Sn substituting for In close to the interface between amorphous Al2O3 and bixbyite In2O3(001), 6.6 Å into the bixbyite In2O3 from interface 1 by TASK (remark: one site in one model; shallow levels aren't counted) -> stable charge across the gap of bixbyite In2O3 1 e